ωB97M-V/C-PCM//B3LYP-D4 run on water attack on SiH3-Cl with Si–Cl bond rupture in aqueous media, pure water, 3 explicit water molecules added, via the associative pathway (remark: this method missed its lab check; the change with temperature is unreliable) finished: per-bond log10 TST rate (rate in s⁻¹) in water alone at T = 80 °C = 8.4, per-bond log10 TST rate (rate in s⁻¹) in water alone at T = 160 °C = 8.1
r2SCAN-D4/SMD//B3LYP-D4 run on H3PO4-promoted aqueous hydrolysis of the Si–O bond in the borosilicate glass model cluster SiF3–OB(OH)2, 1 M etchant, 3 more waters treated explicitly, associative channel (remark: this method missed its lab check; the change with temperature is unreliable) finished: log₁₀(k_TST/s⁻¹) per bond (80 °C, [etchant] = 1 M) = 6.0, log₁₀(k_TST/s⁻¹) per bond (160 °C, [etchant] = 1 M) = 5.2
PBE0-D3(BJ)/SMD//B3LYP-D4 run on aqueous cleavage of the B-O bond of B(OH)2-OSi(OH)3 (a cluster model of borosilicate glass) by HO2⁻ (keeping its O-O bond), 1 M etchant, 3 more waters treated explicitly, associative channel (remark: this method missed its lab check; the change with temperature is unreliable) finished: log₁₀(k_TST/s⁻¹) per bond (80 °C, [etchant] = 1 M) = 5.6
DLPNO-CCSD(T)/CBS//B3LYP-D4 plus ωB97M-V/SMD solvation run on Si-O bond breaking by F⁻ in the water-solvated Si(CH3)2(OH)-OSiH3 cluster model of a low-dielectric-constant organosilicate, 1 M etchant, 3 more waters treated explicitly, associative channel (remark: this method missed its lab check; the change with temperature is unreliable) finished: log₁₀(k_TST/s⁻¹) per bond (80 °C, [etchant] = 1 M) = -1.0
ωB97M-V/C-PCM//B3LYP-D4 run on the aqueous oxidation of the Ge-Si bond of GeH3-SiH3 (a cluster model of SiGe) by H2O2, 3 further explicit waters, etchant at 1 mol/L, multistep oxidation (remark: this method missed its lab check; the change with temperature is unreliable; ωB97M-V's barriers for Ge and SiGe are far above those from measured etch rates) finished: log₁₀(k_TST/s⁻¹) per bond (80 °C, [etchant] = 1 M) = -9.6
DLPNO-CCSD(T)/CBS//B3LYP-D4 plus ωB97M-V/SMD solvation run on oxidation of the Si-Si bond in the silicon cluster model SiH2(SiH3)-SiH3 by aqueous H2O2/NH3, microsolvated by 3 additional waters, 1 M etchant with its components preassociated, oxidation via a stepwise route (remark: this method missed its lab check; the change with temperature is unreliable) finished: log10 of the pseudo-first-order Eyring rate constant per bond in s⁻¹ at 80 °C and 1 mol/L preassociated etchant = -1.2
ωB97M-V/C-PCM//B3LYP-D4 run on aqueous cleavage of the B-N bond of B(OH)2-NHBH2 (a cluster model of boron nitride) by water (helped by H3PO4), 1 M etchant, 3 more waters treated explicitly, associative channel (remark: this method missed its lab check; the change with temperature is unreliable) finished: log₁₀(k_TST/s⁻¹) per bond (80 °C, [etchant] = 1 M) = -1.8, log₁₀(k_TST/s⁻¹) per bond (160 °C, [etchant] = 1 M) = -0.8
r2SCAN-D4/SMD//B3LYP-D4 run on the aqueous cleavage of the Si-O bond of Si(OH)2F-OSi(OH)3 (a cluster model of SiO2) by HF with H3PO4, 3 further explicit waters, etchant at 1 mol/L, its parts already together, associative path (remark: this method missed its lab check; the change with temperature is unreliable) finished: log10 of the pseudo-first-order Eyring rate constant per bond in s⁻¹ at 80 °C and 1 mol/L preassociated etchant = 6.2, log10 of the pseudo-first-order Eyring rate constant per bond in s⁻¹ at 160 °C and 1 mol/L preassociated etchant = 5.1
ωB97M-V/C-PCM//B3LYP-D4 run on the aqueous oxidation of the Ge-H bond of Ge(SiH3)2F-H (a cluster model of SiGe) by peracetic acid, 3 further explicit waters, etchant at 1 mol/L, multistep oxidation (remark: this method missed its lab check; the change with temperature is unreliable; B3LYP-D4 and ωB97M-V disagree, so the saddle may be misplaced; probably too high, as this functional overestimates saddles with a long O-O bond; ωB97M-V's barriers for Ge and SiGe are far above those from measured etch rates) finished: log₁₀(k_TST/s⁻¹) per bond (80 °C, [etchant] = 1 M) = -7.9
DLPNO-CCSD(T)/CBS//B3LYP-D4 plus ωB97M-V/SMD solvation run on the aqueous cleavage of the Si-Cl bond of SiH(SiH3)2-Cl (a cluster model of silicon after a halogen's etch) by F⁻, 3 further explicit waters, etchant at 1 mol/L, associative path (remark: this method missed its lab check; the change with temperature is unreliable; rough, as its top isn't a saddle) finished: log₁₀(k_TST/s⁻¹) per bond (80 °C, [etchant] = 1 M) = 6.1
ωB97M-V/C-PCM//B3LYP-D4 run on reaction GeH2(SiH3)-SiH3 + HF + CH3COOH (aq, Ge-Si cleavage, SiGe cluster model), adduct-free direct pathway, 1 M etchant as a preformed complex, 3 added explicit waters (remark: this method missed its lab check; the change with temperature is unreliable; ωB97M-V's barriers for Ge and SiGe are far above those from measured etch rates) finished: log10 of the pseudo-first-order Eyring rate constant per bond in s⁻¹ at 80 °C and 1 mol/L preassociated etchant = -15.3
ωB97M-V/C-PCM//B3LYP-D4 run on the aqueous cleavage of the Si-N bond of Si(OH)3-NHSi(OH)3 (a cluster model of silicon nitride) by HF2⁻, 3 further explicit waters, etchant at 1 mol/L, associative path (remark: this method missed its lab check; the change with temperature is unreliable; ωB97M-V's Si-N barriers are far below those from measured etch rates) finished: log₁₀(k_TST/s⁻¹) per bond (80 °C, [etchant] = 1 M) = 4.0
ωB97M-V/C-PCM//B3LYP-D4 run on the aqueous cleavage of the Si-Si bond of SiH2(SiH3)-SiH3 (a cluster model of silicon) by NH2O⁻, 3 further explicit waters, etchant at 1 mol/L, associative path (remark: this method missed its lab check; the change with temperature is unreliable) finished: log₁₀(k_TST/s⁻¹) per bond (80 °C, [etchant] = 1 M) = 3.4
LC-ωPBE-D3(BJ)/SMD//B3LYP-D4 run on aqueous-phase scission of the silicon–germanium bond in Si(GeH3)(OH)2-GeH3 (a molecular model for SiGe) by HF, 1 M etchant, 3 more waters treated explicitly, associative channel (remark: this method missed its lab check; the change with temperature is unreliable; ωB97M-V's barriers for Ge and SiGe are far above those from measured etch rates) finished: log₁₀(k_TST/s⁻¹) per bond (80 °C, [etchant] = 1 M) = 0.7
r2SCAN-D4/SMD//B3LYP-D4 run on the aqueous cleavage of the Ge-H bond of Ge(OH)3-H by F⁻, 3 further explicit waters, etchant at 1 mol/L, associative path (remark: this method missed its lab check; the change with temperature is unreliable; ωB97M-V's barriers for Ge and SiGe are far above those from measured etch rates) finished: log₁₀(k_TST/s⁻¹) per bond (80 °C, [etchant] = 1 M) = -7.1
LC-ωPBE-D3(BJ)/SMD//B3LYP-D4 run on aqueous cleavage of the Si-As bond of Si(OH)3-AsH2 (a cluster model of arsenic-doped silicon) by HF, 1 M etchant, 3 more waters treated explicitly, associative channel (remark: this method missed its lab check; the change with temperature is unreliable) finished: log₁₀(k_TST/s⁻¹) per bond (80 °C, [etchant] = 1 M) = 1.6
r2SCAN-D4/SMD//B3LYP-D4 run on aqueous-phase HF attack cleaving the Ge–N linkage of the Ge(OH)3-NHGe(OH)3 cluster representing an oxidized germanium nitride surface, 1 M etchant, 3 more waters treated explicitly, associative channel (remark: this method missed its lab check; the change with temperature is unreliable) finished: log₁₀(k_TST/s⁻¹) per bond (80 °C, [etchant] = 1 M) = 9.0
LC-ωPBE-D3(BJ)/SMD//B3LYP-D4 run on aqueous Al-N scission with F⁻ as the etching species (Al(OH)2(H2O)-NHAl(OH)2(H2O) cluster for AlN), 3 additional explicit waters, etchant concentration 1 mol/L, via initial coordination of the entering group to the metal (remark: this method missed its lab check; the change with temperature is unreliable; the metal has fewer neighbors than in many solids, so may react far more easily than its film; the metal may hold too few waters; ωB97M-V's barriers on metals are below measured ones; forms with a further bridge, which can be much lower, were left out) finished: log₁₀(k_TST/s⁻¹) per bond (80 °C, [etchant] = 1 M) = 4.5
r2SCAN-D4/SMD//B3LYP-D4 run on F⁻ attack on SiH(SiH3)2–H (molecular model of silicon) in water with rupture of the Si–H bond, 1 M etchant, 2 more waters treated explicitly, associative channel (remark: this method missed its lab check; the change with temperature is unreliable) finished: log₁₀(k_TST/s⁻¹) per bond (80 °C, [etchant] = 1 M) = -2.8
r2SCAN-D4/SMD//B3LYP-D4 run on aqueous cleavage of the Si-O bond of Si(C2H5)(OH)2-OSiH3 (a cluster model of a low-k film or a silane's monolayer) by acid hydrolysis with H3O⁺, 1 M etchant, 3 more waters treated explicitly, associative channel (remark: this method missed its lab check; the change with temperature is unreliable; probably too high, as the hydronium must stay beside the bond) finished: log₁₀(k_TST/s⁻¹) per bond (80 °C, [etchant] = 1 M) = -1.9, log₁₀(k_TST/s⁻¹) per bond (160 °C, [etchant] = 1 M) = -1.1
LC-ωPBE-D3(BJ)/SMD//B3LYP-D4 run on Si-O bond breaking by H2O, with assistance from HF, in the water-solvated Si(OH)F2-OSiH3 cluster model of SiO2, 1 M etchant, 3 more waters treated explicitly, associative channel (remark: this method missed its lab check; the change with temperature is unreliable) finished: log₁₀(k_TST/s⁻¹) per bond (80 °C, [etchant] = 1 M) = 3.1
r2SCAN-D4/SMD//B3LYP-D4 run on the aqueous cleavage of the Sn-O bond of Sn(CH3)(OH)2-OSn(OH)2CH3 (a cluster model of a tin-oxo resist) by OH⁻, 3 further explicit waters, etchant at 1 mol/L, hydrolysis (remark: this method missed its lab check; the change with temperature is unreliable; rough, as its top isn't a saddle; the metal has fewer neighbors than in many solids, so may react far more easily than its film; the metal may hold too few waters; ωB97M-V's barriers on metals are below measured ones; forms with a further bridge, which can be much lower, were left out) finished: log₁₀(k_TST/s⁻¹) per bond (80 °C, [etchant] = 1 M) = 8.0
LC-ωPBE-D3(BJ)/SMD//B3LYP-D4 run on cleavage of the Si–N bond of the silicon nitride cluster model Si(OH)3-NHSiH3 by HF in aqueous solution, 1 M etchant, 3 more waters treated explicitly, associative channel (remark: this method missed its lab check; the change with temperature is unreliable; ωB97M-V's Si-N barriers are far below those from measured etch rates) finished: log₁₀(k_TST/s⁻¹) per bond (80 °C, [etchant] = 1 M) = 4.0
LC-ωPBE-D3(BJ)/SMD//B3LYP-D4 run on GeH(GeH3)2-H oxidation at the Ge-H bond (Ge cluster model, oxidant: HO2⁻, solvent: water), single-step oxidation in 1 M etchant, 4 extra water molecules treated explicitly (remark: this method missed its lab check; the change with temperature is unreliable; B3LYP-D4 and ωB97M-V disagree, so the saddle may be misplaced; ωB97M-V's barriers for Ge and SiGe are far above those from measured etch rates) finished: log₁₀(k_TST/s⁻¹) per bond (80 °C, [etchant] = 1 M) = -11.2